First-principles data

Task: estimate the hybrid DFT (HSE06) result for C9H8N3O5SV in P2_1/m.
Answer: calculated smallest direct gap 1.41 eV and calculated band gap in the presence of spin-orbit coupling 1.41 eV

Q: What does r2SCAN+rVV10 give for Cs2PbBr6 in Fm-3m?
A: The energy above the hull (EAH) is 2 meV/atom, the E_coh is 2.82 eV atom⁻¹, the D_calc is 4.94 g/cc and the formation energy with SOC is -1.297 eV atom⁻¹.

Q: What does DFT (r2SCAN) give for BaCa3Pt in Pm-3m?
A: The Fermi-level density of states is 0.62 per eV per atom.

Task: estimate the r2SCAN+rVV10 result for BiN3S4Cl4 in P-1.
Answer: formation enthalpy -0.23 eV atom⁻¹